Computed values

Within r2SCAN, a chromium atom occupying a silicon lattice site in Ta₂Si (space group I4/mcm) (1 in every 8 substituted) is found to have a density of states within about 0.4 eV of the Fermi energy of 0.596 states/eV per atom.
Within rev-vdW-DF2, AlSeCl (space group P3m1) is found to have a bulk elastic modulus of 24 GPa.
VSn₂TaSe₈ (space group P2/m) was studied in HSE06+D3(BJ), where its magnetization M equals 0.13 μB per atom.
Within PBEsol, a (1 0 0)-oriented CrCo₃ surface (space group I4/mmm) (d_slab = 3.5 Å) is found to have a γ_surf of 3.45 J m-2.
The neutral germanium vacancy in SiGeO₄ (space group Cmmm) (24-atom supercell, referenced to the pure elements) was studied in WC (remark: doubtful: it includes the strain energy of another functional's geometry), where its ΔEf equals 11.02 eV.
a (1 0 0)-oriented Pd₃Bi surface (space group Pmma) (d_slab = 7.0 Å) was studied in HSE06, where its electron work function equals 4.62 eV.
Cd4MgS3TeSe (space group Cm) was studied in PBEsol, where its electron band mass equals 0.11 m_e.
The neutral selenium vacancy (next to 1 Pt and 2 Sn) in a sheet of Sn₂PtS₄Se₂ (supercell of 27 atoms) was studied in SCAN+rVV10 (remark: doubtful), where its electron affinity χ equals 4.90 eV.
Within PBEsol, a (0 0 1)-oriented CrPd₂Au₆ surface (space group C2/m) (d_slab = 12.1 Å) (remark: not the ground state) is found to have an electron work function of 5.20 eV.
Within r2SCAN, a neutral Si vacancy (site 2 of 2) in Sn5Ge5Si2 (space group Cm) (36-atom cell) (remark: doubtful: a label or description may not fit the structure that was computed) is found to have a density of states within about 0.4 eV of the Fermi energy of 0.184 states/eV per atom.
Within TM, an ultrathin sheet of alpha-ZrNCl (layer number N = 1) is found to have an ionization energy of 6.51 eV.
Within r2SCAN, a (1 0 1)-oriented Hf₅Fe₄Cu surface (space group P4/mmm) (d_slab = 9.1 Å) is found to have a density of states within about 0.2 eV of the Fermi energy of 0.612 states/eV per atom.
a (1 0 0)-oriented Ag₃Br₂Cl₂ surface (space group P-1) (d_slab = 7.8 Å) was studied in vdW-DF2, where its γ_surf equals 0.32 J m-2.
Within PBEsol, Pd₂AuGa₂ (space group P4/mbm) is found to have a volume per atom of 15.1 Å³/atom.
Within r2SCAN, the (100) surface of TiMo8 (space group I4/mmm) (9.4 Å film) is found to have a mean nearest-neighbour (NN) spacing of 2.610 Å, a film thickness (nucleus to nucleus) of 7.872 Å and a minimum distance between any two atoms of 2.486 Å.
The (10-10) surface of BaRuV2O8 (space group P-3m1) (9.5 Å film) was studied in r²SCAN+D3(BJ)-ATM, where its electron work function equals 4.64 eV.
Within HSE06, AgSnCl3 (space group R-3) is found to have a computed band gap Eg of 3.78 eV.
The (110) surface of Ni4Si (space group I4/m) (15.3 Å film) was studied in HSEsol, where its electron work function equals 4.43 eV.
Within MEAM (force field), a (1 0 0)-oriented MnFe₂Ni₃ surface (space group C2/m) (d_slab = 7.4 Å) is found to have a γ_surf of 2.09 J m-2.
Within MS-PBEl, a (1 1 0)-oriented Zr₄VN₄ surface (space group I4/m) (d_slab = 9.8 Å) is found to have a computed band gap Eg of 0.00 eV.
Within r2SCAN, an indium atom occupying a silicon lattice site in Rh₂CuSi (space group P4/mmm) (1 in every 8 substituted) is found to have a density of states within about 0.4 eV of the Fermi energy of 0.509 states/eV per atom.
Within LDA, the (11-20) surface of Mg2Cd2S3Te (space group P3m1) (8.4 Å film) is found to have an ionization energy of 5.71 eV.
a (0 1 0)-oriented RbLiCdS₂ surface (space group C2/m) (d_slab = 4.2 Å) was studied in HSE06, where its mean nearest-neighbour (NN) spacing equals 2.513 Å, its film thickness (nucleus to nucleus) equals 2.513 Å and its minimum distance between any two atoms equals 2.351 Å.
Within HSE06, a (1 0 1)-oriented Ti₅AuIn₄ surface (space group P4/mmm) (d_slab = 11.7 Å) is found to have a density of states within about 0.2 eV of the Fermi energy of 0.634 states/eV per atom.
Within PBEsol, Cd₄ZnSeTe₄ (space group Cm) is found to have a shear sound speed (polycrystalline) of 1.654 km s⁻¹ and a Debye temperature from elastic constants of 175.0 K.
Sc₂LiAgHf₂Se₈ (space group Imm2) was studied in r2SCAN, where its volume per atom equals 24.7 Å³/atom.
A platinum atom occupying an aluminum lattice site (next to 2 Co and 6 Ru) in Ru₂CoAl₃ (space group Fmmm) (1 in every 12 substituted) was studied in PBEsol (remark: doubtful), where its energy of substitution equals 1.58 eV.
Within r2SCAN, the (100) surface of Y5PtSe4 (space group I4/mmm) (6.0 Å film) is found to have a mean nearest-neighbour (NN) spacing of 2.809 Å, a film thickness (nucleus to nucleus) of 4.190 Å and a minimum distance between any two atoms of 2.685 Å.
Within r2SCAN, a manganese atom occupying an iron lattice site in alpha-BiFeO₃ (1 in every 6 substituted) is found to have an energy of substitution of -0.85 eV.
The (10-10) surface of Ta2C (space group P-31m) (7.8 Å film) was studied in HSE06, where its density of states within about 0.2 eV of the Fermi energy equals 0.380 states/eV per atom.
Within PBEsol, La5YP2S4 (space group P1) is found to have a density of states within about 0.4 eV of the Fermi energy of 0.425 states/eV per atom and a mixing energy relative to Y₃PS₂ and La₃PS₂ in the C2/m structure of 8.130 meV atom⁻¹.
Sn substituting for Ga (6-fold site) in LaNiGa3 (space group I4mm) (1 in 15) was studied in r2SCAN, where its a-axis lattice constant equals 4.309 Å, its unit-cell edge length c equals 10.26 Å, its average bond length at the dopant site (2 nearest neighbors) equals 2.504 Å and its change in average atomic volume equals 1.687 %.